## (La, Ta) co-doped monoclinic Hf<sub>0.5</sub>Zr<sub>0.5</sub>O<sub>2</sub> (P21/c) with 3.12% La and 3.12% Ta on the cation sites, zero pressure, one Hf<sub>15</sub>Zr<sub>15</sub>LaTaO<sub>64</sub> SQS
r2SCAN meta-GGA results
mean static permittivity (at fixed strain): 19.6
lowest principal static permittivity (at fixed strain): 16.1
middle principal static permittivity (at fixed strain): 20.5
highest principal static permittivity (at fixed strain): 22.4

## one chlorine atom introduced into the amorphous Ti<sub>37</sub>Al<sub>27</sub>C<sub>36</sub> structure, in one cell, at the highest saddle of the easiest endless path, with nearby atoms Al 2.13, Al 2.28, Ti 2.35 Å away, without zero-point energy
r2SCAN meta-GGA results
remark: not checked against measurements; for H in metallic glasses such barriers are mostly above the measured ones; a learned potential made the glass
activation energy of permeation (per atom, from Cl2 gas): 1.70 eV
activation energy of diffusion: 2.76 eV

## native oxide of tungsten, modeled as amorphous WO<sub>3</sub> with 4.1 OH per nm², reaction O-H* + hexyne → O-(hexyne·H)* (hexyne = 3-hexyne), 1.46 nm² supercell
r2SCAN+rVV10 results
remark: one patch of a glass that a learned potential made
H-C distance at the transition state (a bond that the reaction forms): 1.15 Å
C-O distance at the transition state (a bond that the reaction forms): 2.92 Å
O-H distance at the transition state (a bond that the reaction breaks): 1.81 Å
lower bound on the transition state's imaginary frequency: 71 cm-1
zero-point correction to the transition-state energy (relative to the separated reactants): -0.06 eV

## dissociation of adsorbed Ti(NH<sub>2</sub>)F<sub>2</sub> into adsorbed Ti(NH)F<sub>2</sub> and H on the N/Ti-terminated TiN(100) surface
rev-vdW-DF2 results
N-H distance in the transition state (breaking bond): 1.42 Å
magnitude of the transition state's imaginary frequency (rigid slab): 1175 cm-1
net Bader charge on the adsorbate in the transition state: -0.20 e
zero-point correction to the forward barrier: -0.16 eV